Calculated properties

Calculations on an O vacancy with one H 3.2 Å away (charge 0; as H on metal; the missing O was bonded to 1 In and 2 Ga; the metals nearest to the vacant site are In at 1.6 Å, Ga at 2.0 Å, Ga at 2.7 Å, Ga at 3.5 Å and In at 3.7 Å) in amorphous In-Ga oxide (In:Ga = 1:1) with DFT (r2SCAN) (remark: not checked against measurements; a learned potential made the glass; this form is never the stable one in HSE06) yield a root-mean-square width of the entire electron spin resonance spectrum arising from indium, gallium and hydrogen hyperfine interactions of 500.7 mT, an overall ESR hyperfine broadening from In, Ga and H nuclei (standard deviation σ, single dominant nucleus excluded) of 10.4 mT and a normalized participation ratio of the spin density (~180-atom cell) of 0.029.

With DFT (r2SCAN), we obtain for an O vacancy holding one H (charge 0; as H on metal; the missing O was bonded to 1 In and 3 Ga; nearest metals Ga at 1.4 Å, Ga at 2.2 Å, In at 2.3 Å, Ga at 2.7 Å and Ga at 3.3 Å) in indium gallium oxide (amorphous, 1 In per 2 Ga) (remark: not checked against measurements; a learned potential made the glass; it may ionize in a larger cell; this form is never the stable one in HSE06) a root-mean-square width of the entire electron spin resonance spectrum arising from indium, gallium and hydrogen hyperfine interactions of 578.8 mT, an overall ESR hyperfine broadening from In, Ga and H nuclei (standard deviation σ, single dominant nucleus excluded) of 37.3 mT and a normalized participation ratio of the spin density (~180-atom cell) of 0.036.

Calculations on an O vacancy (charge +1; the missing O was bonded to 1 In and 2 Ga; nearest metals In at 1.4 Å, Ga at 2.0 Å, Ga at 2.4 Å, In at 3.3 Å and Zn at 3.5 Å) in amorphous multicomponent oxide with In, Ga and Zn cations in a mole ratio of 2:3:1 with LAK on r2SCAN geometries (remark: not checked against measurements; a learned potential made the glass; this form is never the stable one in HSE06) yield a root-mean-square width of the entire electron spin resonance spectrum arising from indium, gallium and hydrogen hyperfine interactions of 133.8 mT, an overall ESR hyperfine broadening from In, Ga and H nuclei (standard deviation σ, single dominant nucleus excluded) of 55.4 mT and a normalized participation ratio of the spin density (~170-atom cell) of 0.046.

Calculations on an O vacancy (charge +1; the missing O was bonded to 2 In and 2 Zn; nearest metals Zn at 2.1 Å, In at 2.1 Å, Zn at 2.2 Å, In at 2.3 Å and Ga at 3.7 Å) in amorphous multicomponent oxide with In, Ga and Zn cations in a mole ratio of 5:1:6 with HSE06 on r2SCAN geometries (remark: not checked against measurements; a learned potential made the glass; the structure isn't a minimum in HSE06; it may ionize in a larger cell; this form is never the stable one in HSE06) yield a root-mean-square width of the entire electron spin resonance spectrum arising from indium, gallium and hydrogen hyperfine interactions of 288.7 mT, an overall ESR hyperfine broadening from In, Ga and H nuclei (standard deviation σ, single dominant nucleus excluded) of 37.9 mT and a normalized participation ratio of the spin density (~160-atom cell) of 0.049.

Calculations on an O vacancy holding one H (charge 0; with one electron trapped on metals) in amorphous multicomponent oxide with In, Ga and Zn cations in a mole ratio of 5:1:3 with LAK on r2SCAN geometries (remark: not checked against measurements; a learned potential made the glass; such forms are almost never the stable ones; most sites may ionize in a larger cell; some sites aren't minima in HSE06; some sites ionize in HSE06) yield a mean overall electron spin resonance rms line width due to In, Ga and H hyperfine structure across 5 sites of 300.2 mT, a total In, Ga and H hyperfine broadening of the ESR signal (1σ), lowest of 5 sites of 62.5 mT, a total In, Ga and H hyperfine broadening of the ESR signal (1σ), highest of 5 sites of 575.4 mT and a 1σ spread over 5 sites in the rms width of the full EPR spectrum due to In, Ga and H hyperfine splittings of 191.3 mT.

Calculations on an O vacancy with one H 3.4 Å away (charge 0; as H on metal; the missing O was bonded to 1 In, 2 Ga and 1 Zn; the metals nearest to the vacant site are In at 1.8 Å, Zn at 2.0 Å, Ga at 2.5 Å, Ga at 3.2 Å and Ga at 3.3 Å) in amorphous In-Ga-Zn oxide (In:Ga:Zn = 1:2:1) with HSE06 on r2SCAN geometries (remark: not checked against measurements; a learned potential made the glass; this form is never the stable one in HSE06) yield a root-mean-square width of the entire electron spin resonance spectrum arising from indium, gallium and hydrogen hyperfine interactions of 549.1 mT, an overall ESR hyperfine broadening from In, Ga and H nuclei (standard deviation σ, single dominant nucleus excluded) of 4.8 mT and a normalized participation ratio of the spin density (~170-atom cell) of 0.026.

Calculations on an O vacancy with one H 4.1 Å away (charge 0; as H on metal; the missing O was bonded to 2 In, 1 Ga and 1 Zn; the metals nearest to the vacant site are In at 1.9 Å, In at 2.1 Å, Zn at 2.2 Å, Ga at 3.3 Å and Ga at 3.4 Å) in amorphous InGaZnO4 with LAK on r2SCAN geometries (remark: not checked against measurements; a learned potential made the glass; it may ionize in a larger cell; this form is never the stable one in HSE06) yield a root-mean-square width of the entire electron spin resonance spectrum arising from indium, gallium and hydrogen hyperfine interactions of 375.9 mT, an overall ESR hyperfine broadening from In, Ga and H nuclei (standard deviation σ, single dominant nucleus excluded) of 37.5 mT and a normalized participation ratio of the spin density (~170-atom cell) of 0.044.

Calculations on an O vacancy holding one H (charge 0; as H on metal; the missing O was bonded to 1 Ga and 3 Zn; nearest metals Zn at 1.8 Å, Ga at 1.9 Å, Zn at 1.9 Å, Zn at 2.0 Å and Zn at 3.7 Å) in gallium zinc oxide (amorphous, 1 Ga per 1 Zn) with HSE06 on r2SCAN geometries (remark: not checked against measurements; a learned potential made the glass; it may ionize in a larger cell; this form is never the stable one in HSE06) yield a root-mean-square width of the entire electron spin resonance spectrum arising from indium, gallium and hydrogen hyperfine interactions of 3.9 mT, an overall ESR hyperfine broadening from In, Ga and H nuclei (standard deviation σ, single dominant nucleus excluded) of 2.7 mT and a normalized participation ratio of the spin density (~160-atom cell) of 0.040.

With DFT (r2SCAN), we obtain for an O vacancy holding one H (charge 0; as H on metal; the missing O was bonded to 3 Ga; nearest metals Ga at 1.8 Å, Ga at 2.1 Å, Ga at 2.1 Å, In at 3.2 Å and Ga at 3.4 Å) in indium gallium oxide (amorphous, 1 In per 5 Ga) (remark: not checked against measurements; a learned potential made the glass; it may ionize in a larger cell; this form is never the stable one in HSE06) a root-mean-square width of the entire electron spin resonance spectrum arising from indium, gallium and hydrogen hyperfine interactions of 80.5 mT, an overall ESR hyperfine broadening from In, Ga and H nuclei (standard deviation σ, single dominant nucleus excluded) of 25.4 mT and a normalized participation ratio of the spin density (~180-atom cell) of 0.046.

With HSE06 on r2SCAN geometries, we obtain for an O vacancy with one H 2.4 Å away (charge 0; as H on metal; the missing O was bonded to 1 Ga and 3 Zn; the metals nearest to the vacant site are Ga at 1.7 Å, Zn at 2.1 Å, Zn at 2.1 Å, Zn at 2.5 Å and Ga at 3.2 Å) in gallium zinc oxide (amorphous, 1 Ga per 5 Zn) (remark: not checked against measurements; a learned potential made the glass; this form is never the stable one in HSE06) a root-mean-square width of the entire electron spin resonance spectrum arising from indium, gallium and hydrogen hyperfine interactions of 89.1 mT, an overall ESR hyperfine broadening from In, Ga and H nuclei (standard deviation σ, single dominant nucleus excluded) of 1.1 mT and a normalized participation ratio of the spin density (~150-atom cell) of 0.034.

With HSE06 on r2SCAN geometries, we obtain for an O vacancy holding one H (charge 0; as H on metal; the missing O was bonded to 1 In and 3 Zn; nearest metals Zn at 1.7 Å, Zn at 2.0 Å, Zn at 2.2 Å, In at 2.7 Å and Zn at 3.2 Å) in amorphous In-Zn oxide (In:Zn = 1:5) (remark: not checked against measurements; a learned potential made the glass) a root-mean-square width of the entire electron spin resonance spectrum arising from indium, gallium and hydrogen hyperfine interactions of 5.9 mT, an overall ESR hyperfine broadening from In, Ga and H nuclei (standard deviation σ, single dominant nucleus excluded) of 2.3 mT and a normalized participation ratio of the spin density (~150-atom cell) of 0.057.

Calculations on an O vacancy with one H 2.3 Å away (charge 0; as H on metal; the missing O was bonded to 1 In and 2 Ga; the metals nearest to the vacant site are Ga at 1.7 Å, Ga at 2.0 Å, In at 2.2 Å, Zn at 3.1 Å and Ga at 3.2 Å) in amorphous multicomponent oxide with In, Ga and Zn cations in a mole ratio of 1:4:1 with HSE06 on r2SCAN geometries (remark: not checked against measurements; a learned potential made the glass; this form is never the stable one in HSE06) yield a root-mean-square width of the entire electron spin resonance spectrum arising from indium, gallium and hydrogen hyperfine interactions of 122.8 mT, an overall ESR hyperfine broadening from In, Ga and H nuclei (standard deviation σ, single dominant nucleus excluded) of 22.7 mT and a normalized participation ratio of the spin density (~170-atom cell) of 0.024.